Q: What does r2SCAN meta-GGA give for Zn₃AlGa₄ in R3̄m?
A: The near-Fermi-level density of states (DOS, window half-width ≈ 0.4 eV) is 0.320 states/eV per atom.

Task: estimate the DFT (PBEsol) result for Sn_Pd in PdSe₂ in Pa3̄ (1 in 8).
Answer: near-Fermi-level density of states (DOS, window half-width ≈ 0.4 eV) 0.574 states/eV per atom

Q: What does DFT (PBEsol) give for Y substituting for Tb in TbTl3 in Pm-3m (25% Y) (remark: not the ground state)?
A: The near-Fermi-level density of states (DOS, window half-width ≈ 0.4 eV) is 1.486 states/eV per atom, the spin polarization near the Fermi level is -67.87 %, the net spin magnetic moment per cell is 17.54 μ_B and the largest local spin magnetic moment μ_spin is 5.820 μ_B.

Q: What does r2SCAN meta-GGA give for neutral v_Cu (site 3 of 5) in Pt₄NiCu₁₁ in Fmmm (32-atom cell)?
A: The near-Fermi-level density of states (DOS, window half-width ≈ 0.4 eV) is 0.625 states/eV per atom.

Task: estimate the optB88-vdW result for neutral v_Ag (next to 4 Ag, 5 Hf and 1 Pd) in Hf₂PdAg₃ in P4mm (24-atom cell).
Answer: near-Fermi-level density of states (DOS, window half-width ≈ 0.4 eV) 0.474 states/eV per atom

Task: estimate the rev-vdW-DF2 result for HfTaSeTeS₂ in Pm.
Answer: near-Fermi-level density of states (DOS, window half-width ≈ 0.4 eV) 0.420 states/eV per atom

Q: What does DFT (PBEsol) give for Pt_Ga in MAX-phase Ti₂GaC (1 in 8)?
A: The near-Fermi-level density of states (DOS, window half-width ≈ 0.4 eV) is 0.484 states/eV per atom.

Task: estimate the SG4 result for SrLa₂Rh₉ in R3̄m.
Answer: near-Fermi-level density of states (DOS, window half-width ≈ 0.4 eV) 1.077 states/eV per atom

Q: What does r2SCAN+rVV10+SOC give for Br_S in Pt₂AgS₄ in I4₁/amd (1 in 16)?
A: The near-Fermi-level density of states (DOS, window half-width ≈ 0.4 eV) is 0.403 states/eV per atom.

Task: estimate the r2SCAN+D3(BJ) result for WTiMo2S8 in P3m1.
Answer: near-Fermi-level density of states (DOS, window half-width ≈ 0.4 eV) 0.143 states/eV per atom

Task: estimate the HISS result for Ga_Ge (8-fold site) in PdNiGe₂ in P2₁/m (25% Ga).
Answer: near-Fermi-level density of states (DOS, window half-width ≈ 0.4 eV) 0.199 states/eV per atom

Task: estimate the DFT (PBEsol) result for neutral Va_C (next to 3 Cr and 3 Ti) in Ti₂V₂CrC₅ in R3m (40-atom cell).
Answer: near-Fermi-level density of states (DOS, window half-width ≈ 0.4 eV) 0.492 states/eV per atom, spin polarization near the Fermi level 5.92 %, net spin magnetic moment per cell 0.464 μ_B and largest local spin magnetic moment μ_spin 0.794 μ_B

Task: estimate the r2SCAN meta-GGA result for neutral v_Zr (site 2 of 2) in Zr₂Ti₂CrN₅ in I4mm (50-atom cell) (remark: not the ground state).
Answer: near-Fermi-level density of states (DOS, window half-width ≈ 0.4 eV) 0.300 states/eV per atom, spin polarization near the Fermi level 4.07 % and largest local spin magnetic moment μ_spin 2.642 μ_B

Task: estimate the HSE06 hybrid DFT result for In_Ga (next to 2 Co and 3 Ga) in LaCoGa₆ in P4/mmm (1 in 24).
Answer: near-Fermi-level density of states (DOS, window half-width ≈ 0.4 eV) 0.271 states/eV per atom

Q: What does SG4 give for Hf₃Pd₄ in R3̄?
A: The near-Fermi-level density of states (DOS, window half-width ≈ 0.4 eV) is 0.644 states/eV per atom.

Task: estimate the DFT (PBEsol) result for Sr₂Pt₃Zn₆ in P6̄2m.
Answer: near-Fermi-level density of states (DOS, window half-width ≈ 0.4 eV) 0.378 states/eV per atom, G_VRH 24.62 GPa, polycrystalline Young's modulus (Hill) 66.28 GPa, C11 116.7 GPa, C12 62.18 GPa and C13 52.91 GPa

Task: estimate the optB86b-vdW result for TaSi₂ in P3₂12.
Answer: near-Fermi-level density of states (DOS, window half-width ≈ 0.4 eV) 0.300 states/eV per atom

Task: estimate the GAM result for Ge₇Si₂C₃ in Cm.
Answer: near-Fermi-level density of states (DOS, window half-width ≈ 0.4 eV) 0.043 states/eV per atom

Task: estimate the HSE06 hybrid DFT result for Si substituting for As in MoAs in P3m1 (1 in 18).
Answer: near-Fermi-level density of states (DOS, window half-width ≈ 0.4 eV) 0.369 states/eV per atom

Q: What does MS-PBEl give for Cu₄Cd₃SnBi₄ in P4̄3m?
A: The near-Fermi-level density of states (DOS, window half-width ≈ 0.4 eV) is 0.344 states/eV per atom and the ΔE_mix vs. F4̄3m CuSnBi and F4̄3m CuCdBi is 8.373 meV per atom.

Task: estimate the mBEEF result for neutral Mg_Pd (12-fold site) in MgPd₅Ga in P4/mmm (28-atom cell).
Answer: near-Fermi-level density of states (DOS, window half-width ≈ 0.4 eV) 0.469 states/eV per atom

Q: What does HSE06 hybrid DFT give for Fe_Cu in Ba₃Au₄Cu₂ in C2/m (1 in 6)?
A: The near-Fermi-level density of states (DOS, window half-width ≈ 0.4 eV) is 0.341 states/eV per atom, the spin polarization near the Fermi level is -2.54 %, the net spin magnetic moment per cell is 3.028 μ_B and the largest local spin magnetic moment μ_spin is 3.063 μ_B.

Q: What does r2SCAN+SOC give for Ru₂IrCuAl₄ in P4/mmm?
A: The near-Fermi-level density of states (DOS, window half-width ≈ 0.4 eV) is 0.302 states/eV per atom.

Q: What does r2SCAN meta-GGA give for CaLa₅Au₆ in Immm?
A: The near-Fermi-level density of states (DOS, window half-width ≈ 0.4 eV) is 0.766 states/eV per atom.